DFT results

hydroxylated α-cristobalite SiO2(101) (single silanols, 4.9 OH/nm²), band of the bend of OH bonded to Hf and Si (mixed with the Si-O stretch of OH bonded to Si; one mode per cell) at the reacting site before the step O-Hf(OMe)3* + H2S → O-Hf(OMe)2(SH)* + MeOH (earlier: Hf(OMe)4 monomer binds at O-H and loses OMe as MeOH), 1.6 nm² cell by r2SCAN+rVV10 (remark: such values missed their lab check in r2SCAN+rVV10) -> harmonic vibrational wavenumber ν̃ 969 1/cm